DFT results

Crystal & Space group & System & Theory & Remark & E − E(P21 ordering) [meV per atom] \\
\hline
Pd2TeSeS2 & P1 & P1 order with 56% unlike pairs & HSE & doubtful: it includes the strain energy of another functional's geometry & 8.135 \\